r2SCAN gives BaNbP2O8 (C2/m) (remark: doubtful: a missing or small moment may come from starting with too little spin, or none) a N(E) within ~0.4 eV of EF of 0.432 states/eV per atom. LDA gives Mg3Y6Al2In (Immm) a N(E) within ~0.4 eV of EF of 0.664 states/eV per atom. PBEsol gives GaZnPdRh (Cmm2, no. 35) a N(E) within ~0.4 eV of EF of 0.342 states/eV per atom. PBEsol gives Pt5Ba (P6/mmm, no. 191) a N(E) within ~0.4 eV of EF of 0.682 states/eV per atom. optB86b-vdW gives ZrTa2Si3C6 (P3m1, no. 156) a N(E) within ~0.4 eV of EF of 0.318 states/eV per atom. PBEsol predicts that Ta3P5 (Cmcm) (+1.5% biaxial strain in the (010) plane) (remark: doubtful: this method may have relaxed the cell to another structure than the given one) has a N(E) within ~0.4 eV of EF of 0.428 states/eV per atom, a strain-induced change in total energy of 4.855 meV atom⁻¹ and a mean in-plane stress (negative in compression) of 2.919 GPa. PBEsol predicts that SrPdPt3Ag (R3m) has a N(E) within ~0.4 eV of EF of 0.577 states/eV per atom, a modulus of rigidity (Hill average) of 58.86 GPa, a VRH Young's modulus of 156.3 GPa, a largest normal-mode wavenumber at the simulation cell's Brillouin-zone center of 247.2 1/cm, a mixing energy relative to SrPd4Ag and SrPt4Ag in the F-43m structure of -3.840 meV atom⁻¹ and a Hill-averaged Poisson ratio of 0.328. PBEsol gives Au2PtBa3As3 (R32, no. 155) a N(E) within ~0.4 eV of EF of 0.269 states/eV per atom, a modulus of rigidity (Hill average) of 31.99 GPa, a VRH Young's modulus of 82.23 GPa, a largest normal-mode wavenumber at the simulation cell's Brillouin-zone center of 207.8 1/cm, a mixing energy relative to BaAuAs and BaPtAs in the P-6m2 structure of -11.57 meV atom⁻¹ and a Hill-averaged Poisson ratio of 0.285.